Simulation summary

We ran PBEsol on PbSn2Si [P-4m2] (at the lattice parameters of Sn2GeSi) and found that its mean nearest-neighbour distance is 2.573 Å and its average nearest-neighbor distance at the 4-coordinate Pb site is 2.725 Å. When GeZrO3 [Amm2] is calculated with SevenNet-l3i5 (machine-learned potential), the min. optical phonon freq. at Γ (imag. as negative) is -199.9 1/cm.